DFT results

r2SCAN predicts that the ytterbium manganese sulfide Yb2MnS4 (space group Fd-3m) has an average Bader volume of Yb of 14.3 Å³, an average Bader volume of Mn of 14.5 Å³ and an average Bader volume of S of 30.1 Å³.
r2SCAN+rVV10 gives LaYS3 (lanthanum yttrium sulfide) (space group P2_1/m) an average Bader volume of La of 20.7 Å³, an average Bader volume of Y of 14.6 Å³ and an average Bader volume of S of 29.8 Å³.
r2SCAN+rVV10 predicts that C4H8Br2O2Zn (space group P21/c) has an average Bader volume of Zn of 12.9 Å³, an average Bader volume of H of 6.4 Å³, an average Bader volume of C of 7.8 Å³, an average Bader volume of O of 11.9 Å³ and an average Bader volume of Br of 40.4 Å³.
r2SCAN+rVV10 predicts that C16H13BrN2O4S (space group P-1) has an average Bader volume of C of 9.0 Å³, an average Bader volume of H of 6.2 Å³, an average Bader volume of O of 16.0 Å³, an average Bader volume of N of 14.1 Å³, an average Bader volume of S of 22.9 Å³ and an average Bader volume of Br of 32.9 Å³.
r2SCAN predicts that Sc4MgIn5 intermetallic (space group P4/mmm) has an average Bader volume of Sc of 14.0 Å³, an average Bader volume of Mg of 7.6 Å³ and an average Bader volume of In of 32.0 Å³.
r2SCAN predicts that YScZn4 intermetallic (space group Immm) has an average Bader volume of Y of 15.9 Å³, an average Bader volume of Sc of 12.4 Å³ and an average Bader volume of Zn of 20.8 Å³.
r2SCAN+U gives AgCuO2 (space group P63/mmc) an average Bader volume of Ag of 17.4 Å³, an average Bader volume of Cu of 7.7 Å³ and an average Bader volume of O of 10.9 Å³.
r2SCAN gives the zirconium tin carbide Zr6Sn2C (space group Fm-3m) an average Bader volume of Zr of 17.8 Å³, an average Bader volume of Sn of 31.8 Å³ and an average Bader volume of C of 14.3 Å³.